DFT results

clean (110) facet of Mo, reaction benzotriazole → C6H5N3* (with its ring open), at a gas pressure of 10 Pa, in a 1.12 nm² simulation cell by transition-state theory on optB88-vdW//r2SCAN+rVV10 (remark: r2SCAN+rVV10 missed its lab check on sticking probabilities) -> Arrhenius activation energy of the reaction from the adsorbed state (250 °C) 0.07 eV, log10 of the rate constant of the reaction from the adsorbed state in s⁻¹ (250 °C) 12.6, log10 of the reverse rate constant in s⁻¹ (250 °C) 3.5, log10 of the reaction probability per collision (250 °C) 0.0
amorphous Si3N4 with 4.3 NH2 and 4.3 NH per nm², reaction [C5H7O2]* + Mo(MeCp)(CO)2(NO) → [C5H7O2]Mo(MeCp)(CO)(NO)* + CO (Mo(MeCp)(CO)2(NO) = dicarbonyl(methylcyclopentadienyl)(nitrosyl)molybdenum) at a full inhibitor layer of acetylacetone (enol) (bound by Hacac + NH2* → C5H7O2* + NH3; 3.4 per nm²), less one molecule per cell,, 1.16 nm² cell, gas at 10 Pa by transition-state theory on optB88-vdW//r2SCAN+rVV10 (remark: not checked against measurements; an unconfirmed saddle; its edge-sharing tetrahedra may be unusually reactive; one patch of a glass that a learned potential made; the slab has a lower form; with estimated vibrations) -> Arrhenius activation energy of the reaction from the adsorbed state (250 °C) 1.67 eV, log10 of the rate constant of the reaction from the adsorbed state in s⁻¹ (250 °C) -3.0, log10 of the reverse rate constant in s⁻¹ (250 °C) 5.4, log10 of the reaction probability per collision (250 °C) -12.0